Within DFT (r2SCAN), a near-interfacial (V_O + F) defect in the a-Al2O3/bixbyite In2O3(001) heterostructure (site in bixbyite In2O3, depth 4.7 Å, origin at interface 1) (remark: one site in one model; not checked against measurements) is found to have a binding energy (positive if bound) relative to interstitial F 7.2 Å into the bixbyite In2O3 (Fermi level at the VBM of bixbyite In2O3) of 2.18 eV, a binding energy (positive if bound) relative to interstitial F 7.2 Å into the bixbyite In2O3 (Fermi level at mid-gap of bixbyite In2O3) of 3.29 eV and a binding energy (positive if bound) relative to interstitial F 7.2 Å into the bixbyite In2O3 (Fermi level at the CBM of bixbyite In2O3) of 3.29 eV.